DFT results

Formula & Space group & Method & AMSET thermopower at 600 K for 10¹⁹ cm⁻³ hole doping [μV K⁻¹] & Inverse hole lifetime due to polar phonons in the impurity-free crystal at 600 K [per ps] \\
\hline
SnSb$_{2}$Te$_{4}$ & R$\bar{3}$m & AMSET without the carriers' screening of phonons (r²SCAN's bands fitted to HSE06's, with spin-orbit coupling) & 286 & 39.1 \\